Simulation summary

## Ho2O2S in P-3m1
r2SCAN results
nearest-neighbour bond length d(Ho–O): 2.25 angstrom
nearest-neighbour bond length d(Ho–S): 2.86 angstrom

## Sn2Sr5As6 in Pbam, no. 55
r²SCAN+rVV10 results
nearest-neighbour bond length d(Sn–As): 2.60 angstrom
nearest-neighbour bond length d(Sr–As): 3.10 angstrom

## RhTeCl in C2/m, no. 12
r²SCAN+rVV10 results
nearest-neighbour bond length d(Rh–Cl): 2.52 angstrom
nearest-neighbour bond length d(Rh–Te): 2.56 angstrom

## VTa2Sr3O9 in P-3m1, no. 164
r²SCAN+U results
nearest-neighbour bond length d(Ta–O): 1.92 angstrom
nearest-neighbour bond length d(V–O): 2.05 angstrom
nearest-neighbour bond length d(Sr–O): 2.82 angstrom

## Cu2InAlSe2S2 in C2
r2SCAN results
nearest-neighbour bond length d(Cu–S): 2.28 angstrom
nearest-neighbour bond length d(Al–S): 2.29 angstrom
nearest-neighbour bond length d(Al–Se): 2.40 angstrom
nearest-neighbour bond length d(In–S): 2.51 angstrom

## CsLi2BS3 in Pnma
r2SCAN results
nearest-neighbour bond length d(B–S): 1.82 angstrom
nearest-neighbour bond length d(Li–S): 2.38 angstrom
nearest-neighbour bond length d(Cs–S): 3.52 angstrom

## SrTa2N4 in Cmcm
r2SCAN results
nearest-neighbour bond length d(Ta–N): 1.98 angstrom
nearest-neighbour bond length d(Sr–N): 2.50 angstrom

## BaCa6O17As4 in R-3m, no. 166
r2SCAN results
nearest-neighbour bond length d(As–O): 1.67 angstrom
nearest-neighbour bond length d(Ca–O): 2.35 angstrom
nearest-neighbour bond length d(Ba–O): 2.82 angstrom